First-principles data

[r²SCAN+D4] Cd5ZnSe3Te3 [P3m1]: computed band gap = 0.74 eV
[mBEEF] NaMgTeI [P3m1]: computed band gap = 3.55 eV
[HSEsol+SOC] ZnSiAsSb [Cc]: computed band gap = 1.28 eV
[r²SCAN] CaMg2Te3 [C2/m]: computed band gap = 1.63 eV
[r²SCAN+D3(BJ)] ZrTeSeCl2 [Cm]: computed band gap = 0.47 eV
[HSE] CaHfCu4Al2 [P-6m2]: computed band gap = 0.00 eV
[r²SCAN] NaAlGeO4 [I-4], on the lattice of NaGaGeO4: computed band gap = 4.77 eV
[HSE] ordered CsNa0.5Li0.5Te0.5Se0.5 [I212121]: computed band gap = 2.97 eV